Computed values

compound & space group & system & functional & remark & result \\
\hline
polar orthorhombic (Pca21) ZrO2 with Sr on 6.25% of the cation sites and compensating vacancies on 3.12% of the O sites & - & stress-free, one quasi-random Zr30Sr2O62 cell, single domain, axis 1 the long one and 3 along the polarization as counted from fluorite & LDA & not checked against measurements & piezoelectric constant d33 -3.9 pm/V; piezoelectric constant d31 1.5 pm/V; piezoelectric constant d32 -5.0 pm/V; piezoelectric constant d15 -1.9 pm/V; piezoelectric constant d24 7.8 pm/V; piezoelectric constant d33,f of a clamped film (along c) -5.04 pm/V \\
the gas-phase reaction Sn(OtBu)2 → Sn(OH)(OtBu) + Me2C=CH2 & - & - & ωB97M-V//PBE0-D3(BJ) & not checked against measurements & reaction enthalpy at 298 K 57.9 kJ/mol; Gibbs energy of reaction at 298 K and 1 bar 2 kJ/mol; Gibbs energy of reaction at 500 K and 1 bar -38 kJ/mol; Gibbs energy of reaction at 700 K and 1 bar -78 kJ/mol \\
SiC & P63mc & slip by 1/3[2-1-10] on (0001), 4H polytype, in the shuffle set, with 10×10²⁰ free electrons per cm³ & r²SCAN & not checked against measurements & unstable stacking fault energy (also relaxed sideways) 3607 mJ/m²; fraction of the slip at the energy's maximum (also relaxed sideways) 0.5 \\
bare (100) face of TiN & - & reaction Ru(EtCp)2 → C14H17Ru* + H* (by C-H scission, on the surface's metal atoms; Ru(EtCp)2 = bis(ethylcyclopentadienyl)ruthenium) at a full inhibitor layer of acetic acid (bound by AcOH → C2H3O2* + ½ H2; 5.6 per nm²), 1.78 nm² supercell, gas pressure 10 Pa & transition-state theory on optB88-vdW//r²SCAN+rVV10 & not checked against measurements; from a constrained structure, not a true saddle; the final products' energy is unknown; with estimated vibrations & log10 of the net rate per site in s⁻¹, ignoring competing reactions (150 °C) -29.2; log10 of the net rate per site in s⁻¹, ignoring competing reactions (250 °C) -23.8; log10 of the net rate per site in s⁻¹, ignoring competing reactions (350 °C) -20.1 \\
Si(100)-(2×1), with one OH and one H on each dimer, and every OH on the same side of the row & - & Hf atom (in C9H24HfN3; bonded to 3 N, and to O of the surface) of the adsorbed product of the step O-H* + Hf(NEtMe)4 → O-Hf(NEtMe)3* + HNEtMe, coverage 0.85 per nm² & HSE06 ΔSCF on r²SCAN+rVV10 geometries & not checked against measurements; the product may have lower forms; less sure, as electrons probably drifted into a level that the hole pulls down; less sure for a transition metal in a compound & core-level Hf 4f7/2 binding-energy shift (relative to Hf bonded to 4 N in gaseous Hf(NEtMe)4) -0.06 eV \\
gas-phase reaction Nb(iPr)Cl4 → NbCl4 + iPr & - & - & a collision-limit estimate on r²SCAN-D4//PBE0-D3(BJ) & not checked against measurements & log10 of an upper bound on the high-pressure rate constant in s⁻¹ (200 °C) 4.9; log10 of an upper bound on the high-pressure rate constant in s⁻¹ (300 °C) 7.4; log10 of an upper bound on the high-pressure rate constant in s⁻¹ (400 °C) 9.2 \\
B3-type GaN with cation-site occupancies of 12.5% Mg and 12.5% Ti & - & unstressed, disorder represented by a single Ga₃₆Mg₆Ti₆N₄₈ quasirandom cell & LDA & not checked against measurements & lattice constant a 4.491 Å \\
ligand redistribution RhCl(CO)₂(g) + BH₃(g) → RhH(CO)₂(g) + BH₂Cl(g) & - & - & ωB97M-V//ωB97X-D3(BJ) & not checked against measurements & reaction enthalpy at 298 K -18.4 kJ/mol; Gibbs energy of reaction at 100 °C and 1 bar -26.9 kJ/mol; Gibbs energy of reaction at 200 °C and 1 bar -29.3 kJ/mol; Gibbs energy of reaction at 300 °C and 1 bar -31.7 kJ/mol; Gibbs energy of reaction at 400 °C and 1 bar -34.1 kJ/mol \\
Ta in place of one Al atom in the top plane of the Al-terminated Al3Ti(110) surface & - & - & rev-vdW-DF2 & - & height of Ta above the clean surface's top atoms 0.00 Å; displacement of Ta from the lattice site 0.00 Å; distance from Ta to the nearest Al 2.66 Å; distance from Ta to the nearest Ti 2.76 Å; Bader charge of Ta -0.87 e; largest displacement of a host atom 0.10 Å \\
gas-phase dissociative electron attachment e⁻ + TiMeF3 → TiF3 + CH3⁻ & - & - & PBE0-D3(BJ)//ωB97X-D3(BJ) & not checked against measurements & thermochemical threshold energy at 0 K 2.48 eV \\
5-layer stack of BN in Ab Ba Cb Ba Ab stacking & - & site letters run upward through the stack, cations lowercase and anions uppercase & LDA & not checked against measurements; the LDA lacks long-range dispersion & interlayer binding energy (per interface) 10.14 meV/Å² \\
the aqueous equilibrium [La(H2O)9]³⁺ + C2O4²⁻ ⇌ [La(C2O4)(H2O)7]⁺ + 2 H2O & - & ligand, in any protonation state: oxalate & PBE0-D3(BJ)/SMD//B3LYP-D4 with no outer waters & the same calculation in ωB97M-V/SMD missed its lab check; the method's mean absolute error on like measurements is 8.8 log units & log10 of the binding constant at 25 °C 12.2 \\
CH₃ adsorbate on the (101) surface of α-cristobalite SiO₂ bearing 2.4 Me3SiO– and 2.4 OH groups per nm² & - & coverage 0.61 × 10¹⁴ cm⁻², molecular state & r²SCAN+rVV10 & distant slab atoms move, so it may depend on the cell's size; one of several forms of this termination; at best metastable, as a reacted form is lower in r2SCAN+rVV10 & net Bader charge on the adsorbate 0.03 e; vacuum level shift on adsorption -0.04 eV; magnitude of the adsorbate's Hirshfeld spin moment 0.90 μB \\
transition state of the gas-phase reaction CoCp(CO)2 + Si(CH3)(OSiH3)3 → Co(CH3)(CO)2 + Si(OSiH3)3(cyclo[CHCHCHCHCH]) & - & triplet path; second reactant: a molecular model of a methyl; surface modeled: a low-k organosilicate & ωB97X-D3(BJ) & - & Si-C distance (forming bond) 1.99 Å; Si-C Mayer bond order (forming bond) 0.75 \\
BaPt4Ge12 & Im-3 & r2SCAN structure & r²SCAN & - & product ρλ of resistivity and mean free path (constant mean free path) 19.4 ×10⁻¹⁶ Ω m² \\
a-InGaZnO₄ & - & O atom (bonded to 3 In and 1 Zn at 2.08 to 2.16 Å), defect-free, melt-quenched sample 3 & r²SCAN & such values missed their lab check; a learned potential made the glass & quadrupole coupling C_Q of ¹⁷O 1.16 MHz; field-gradient asymmetry η 0.43 \\